First-principles data

crystal	case	theory	remark	defect transition level (0/-1) above EV of In0.5Ga0.5As [eV]	defect transition level (0/-2) above EV of In0.5Ga0.5As [eV]	defect transition level (-1/-2) above EV of In0.5Ga0.5As [eV]
As dangling bond (backed by one As, one Ga and one In) with Se in place of the As near the interface of Al2O3 on As-terminated In0.5Ga0.5As(001)	depth 1.3 Å in In0.5Ga0.5As from interface 2, between its lower As-terminated (001) face and Al2O3	HISS	one site in one model; one charge is only metastable; the same calculation in HSE06 missed its lab check	1.00	0.94	0.88